Computed values

formula & space group & theory & result \\
\hline
rhombohedral Sc2MgC (scandium magnesium carbide) & R-3m, rhombohedral & DFT-r2SCAN & mean imaginary dielectric constant ε₂ due to interband transitions at wavelengths of 800 to 2500 nm 32 \\
triclinic MgNb4VO12 (magnesium niobium vanadium oxide) & P1, triclinic & r2SCAN+U & nearest-neighbour Nb–O distance 1.86 Å; nearest-neighbour Mg–O distance 2.03 Å; nearest-neighbour V–O distance 2.09 Å \\
hexagonal Y4In5 intermetallic & P6_3/mcm, hexagonal & DFT-r2SCAN & reflectivity (450 nm) 55 %; reflectivity (550 nm) 62 %; reflectivity (633 nm) 63 %; reflectivity (650 nm) 63 % \\
tetragonal Ti12PtAl3 intermetallic & P4/mmm, tetragonal & DFT-r2SCAN & shear modulus of elasticity 48.5 GPa; Young's modulus of elasticity 128 GPa; Poisson's ratio ν 0.32; calculated density 5.37 g cm⁻³; incompressibility K 116 GPa; A_U 0.77 \\